Q: What does PET-OMat-S+D3(BJ) (machine-learned potential) give for the (11-20) surface of ZnSe (space group R3m) (8.0 Å film)?
A: The surface energy is 0.5 J/m2.
When ZnSe (F-43m) is measured, the surface energy is 0.6 J/m² ((110) face, fracture energy, fracture experiments).